DFT results

With HSE06, we obtain for a (10-10)-oriented surface of Hf6GeAs2 [P-62m] (slab thickness = 18.7 Å) a work function of 3.88 eV.

Calculations on a (1 0 0)-oriented surface of Pd-Ni compound Pd2Ni [I4/mmm] (slab thickness = 4.1 Å) with HSEsol yield a work function of 4.57 eV.

With vdW-DF3-opt2, we obtain for a (0 0 1)-oriented surface of Zr-Pt-Ga compound ZrPtGa2 [Pnma] (slab thickness = 9.8 Å) a work function of 4.16 eV.

Calculations on a (1 0 0)-oriented surface of Y-Zn-Ga compound YZnGa3 [I4mm] (slab thickness = 12.5 Å) with PBEsol yield a work function of 4.13 eV.

With BEEF-vdW, we obtain for a (11-20)-oriented surface of Sc-Zr-Cu-Ga compound ScZrCu4Ga2 [P-6m2] (slab thickness = 10.4 Å) a work function of 4.51 eV.

With PBEsol, we obtain for a (1 0 0)-oriented surface of Nb-W-Pt compound Nb6WPt [I4/mmm] (slab thickness = 6.9 Å) a work function of 4.46 eV.

Calculations on a (1 0 0)-oriented surface of Ti-Pd-In compound Ti2Pd2In [P4/mbm] (slab thickness = 3.7 Å) with r2SCAN+SOC yield a work function of 3.95 eV.

Calculations on a film, in (001) orientation, of Zr2ZnC (zirconium zinc carbide) (≈9-Å-thick layer with the outermost Zn substituted by Cd, indices in the ordered crystal's lattice basis) with SG4 yield a work function of 3.84 eV.

With HSE06, we obtain for the (11-20) surface of Co2PdNi [P-6m2] (3.8 Å film) (remark: doubtful: the cells may be in different spin or electronic states, so their differences needn't come from the stated change) a work function of 4.34 eV.

With HSE06, we obtain for the (010) surface of Co4Pt3Ni [Immm] (3.7 Å film) (remark: doubtful) a work function of 4.81 eV.

With LDA, we obtain for the (001) surface of Ni3Ge [Pmmn] (8.6 Å film) a work function of 5.03 eV.

With HSE06, we obtain for a (11-20)-oriented surface of Y-Sc compound Y3Sc2 [R-3m] (slab thickness = 6.8 Å) a work function of 3.14 eV.

Calculations on a 2D slab of Lu2CAt2 [P-3m1] (number of layers: 1) with r2SCAN+SOC (remark: doubtful) yield a work function of 3.85 eV.

Calculations on a 2D slab of Sn2Se3 (tin selenide) [P-3m1] (number of layers: 1) with HSE12s yield a work function of 5.10 eV.

With HSE03+SOC, we obtain for a (1 0 0)-oriented surface of ScHf2Si2 (scandium hafnium silicide) [P4/mbm] (slab thickness = 14.0 Å) a work function of 3.71 eV.

With vdW-DF3-opt1, we obtain for a (10-10)-oriented surface of La3In2Ge (lanthanum indium germanide) [P-3m1] (slab thickness = 18.6 Å) a work function of 3.29 eV.

Calculations on a 2D slab of Nb2IrS6 (niobium iridium sulfide) [C2/m] (2L) with r2SCAN+D3(BJ) (remark: doubtful) yield a work function of 5.08 eV.

Calculations on a (10-10)-oriented surface of Sc-Ag-In-Al compound Sc4Ag2InAl [R-3m] (slab thickness = 4.2 Å) with r2SCAN+D3(BJ)-ATM yield a work function of 3.58 eV.

With LDA, we obtain for a film, in (110) orientation, of Pd-In-Al compound Pd2InAl (ca. 9 Å thick) a work function of 4.90 eV.

Calculations on a (10-10)-oriented surface of Sc3AsS2 [P-3m1] (slab thickness = 6.4 Å) with r2SCAN yield a work function of 3.77 eV.

Calculations on a (1 1 0)-oriented surface of Zr-Ag-In compound Zr2AgIn [P4/mmm] (slab thickness = 6.6 Å) with r2SCAN+rVV10 yield a work function of 3.96 eV.

Calculations on the (010) surface of Zr5TiZn6 [Cmmm] (6.9 Å film) with PBEsol yield a work function of 4.11 eV.

Calculations on a film, in (010) orientation, of WSi2C3 (≈14-Å-thick layer with the outermost C substituted by Sn, indices in the ordered crystal's lattice basis) with PBEsol yield a work function of 4.06 eV.

Calculations on a film, in (110) orientation, of Sc-Hf-Ga compound Sc2HfGa (≈9-Å-thick layer with the outermost Ga substituted by In, indices in the ordered crystal's lattice basis) with vdW-DF3-opt2 yield a work function of 4.11 eV.

Calculations on a (1 1 0)-oriented surface of Ti-Pd compound Ti3Pd2 [P4/mmm] (slab thickness = 8.0 Å) with PBEsol yield a work function of 4.15 eV.

With r2SCAN, we obtain for a (10-10)-oriented surface of Sr-Pd-In compound SrPd2In [P6_3/mmc] (slab thickness = 7.9 Å) a work function of 3.21 eV.

Calculations on a (0 1 0)-oriented surface of Zr-Ir-Cu compound Zr6IrCu5 [Cmmm] (slab thickness = 6.8 Å) with HSE06 yield a work function of 3.66 eV.

Calculations on the (0001) surface of Y2Ga3Al3 [R-3m] (9.3 Å film) with HSE06 yield a work function of 3.55 eV.

With PBEsol, we obtain for a (1 1 0)-oriented surface of W-Rh compound WRh [P4/mmm] (slab thickness = 9.7 Å) a work function of 4.67 eV.

Calculations on the (110) surface of Sc5Pd4Al [P4/mmm] (9.3 Å film) with BEEF-vdW yield a work function of 3.79 eV.

With r2SCAN, we obtain for the (001) surface of WRh3 [Pmmn] (4.7 Å film) a work function of 5.00 eV.

With r2SCAN, we obtain for a film, in (100) orientation, of Ti2RuSi2 (titanium ruthenium silicide) (≈9-Å-thick layer with the outermost Ti substituted by Ta, indices in the ordered crystal's lattice basis) a work function of 4.39 eV.